DFT results

DFT (PBEsol) predicts that Sn3Pb3SeS5 [Cm] (-0.75% biaxial strain parallel to (100)) has a strain energy Es of 0.706 meV atom⁻¹ and a mean biaxial stress (tension positive) of -0.593 GPa.